Computed values

r2SCAN meta-GGA predicts that the (10-10) surface of CoCN2 [P63/mmc] has an ionization potential (IP) of 5.25 eV.

r2SCAN+U gives SrMo2O4 [I41/amd] a largest atomic magnetic moment of 1.77 μ_B, a saturation magnetic polarisation J_s of 0.00 T and an energy advantage of parallel spin alignment over the best alternative arrangement of -42 meV per magnetic atom.

r2SCAN+rVV10 predicts that Sc7Ir2S2 [#44] has a total magnetic moment per atom of 0.00 μ_B/atom.

r2SCAN meta-GGA gives Mn31WN32 [#139] an average volume per atom of 9.3 Å^3/atom.

G₀W₀@r2SCAN gives PbZrO4 [#88] a computed E_g^QP (G₀W₀) of 3.04 eV.

r2SCAN+rVV10 gives the (100) surface of SmBi [Fm-3m] a workfunction of 4.01 eV.

r2SCAN+U gives Sr15Ni16TaO48 [#1] a modulus of elasticity in shear of 44 GPa and a Young's modulus E of 112 GPa.

r2SCAN meta-GGA predicts that TiGeSi [#63] has a B_0 of 125 GPa.